{"formula": "CoFe2MnNi2", "sg": "Pmmm", "xc": "r2SCAN meta-GGA", "net magnetization [μB per atom]": 2.11}
{"formula": "Mn2Sn", "sg": "P-62m", "case": "in the ferromagnetic phase", "xc": "vdW-DF-cx", "net magnetization [μB per atom]": 2.06, "measured": "Mn2Sn (P63/mmc): saturation moment per atom = 0.9 μB"}
{"formula": "cobalt hexafluorozirconate (CoZrF6)", "sg": "I4/m", "xc": "TASK", "net magnetization [μB per atom]": 0.38}
{"formula": "bcc Fe", "sg": "Im-3m", "case": "+3% biaxial strain in the (110) plane", "xc": "GGA-PBEsol", "net magnetization [μB per atom]": 2.18, "measured": "unstrained Fe (Im-3m): saturation moment per atom = 2.22 μB (ground state)"}
{"formula": "CrRh2Se4", "sg": "C2/m", "case": "spins parallel", "xc": "HSE06 hybrid DFT", "net magnetization [μB per atom]": 0.57}
{"formula": "trimanganese silicide (Mn3Si)", "sg": "Pm-3n", "xc": "OFR2", "net magnetization [μB per atom]": 0.56}
{"formula": "Mg2ScNi9", "sg": "R-3m", "case": "+1% biaxial strain in the (0001) plane", "xc": "GGA-PBEsol", "net magnetization [μB per atom]": 0.13}
{"formula": "Au9MnNi2", "sg": "P4/mmm", "xc": "r2SCAN meta-GGA", "net magnetization [μB per atom]": 0.37}
{"formula": "Ag5Ni4", "sg": "I4/mmm", "xc": "r2SCAN meta-GGA", "net magnetization [μB per atom]": 0.26}
{"formula": "CoFeGaRu", "sg": "F-43m", "xc": "HISS", "net magnetization [μB per atom]": 1.25}
{"formula": "F6KRe", "sg": "Fm-3m", "xc": "HLE17", "net magnetization [μB per atom]": 0.25}
{"formula": "AlAu2Mn", "sg": "Pmmm", "case": "keeping the MnAu2Ga lattice", "xc": "HSE06 hybrid DFT", "net magnetization [μB per atom]": 0.00, "measured": "unstrained AlAu2Mn (Fm-3m): saturation moment per atom = 0.775 μB"}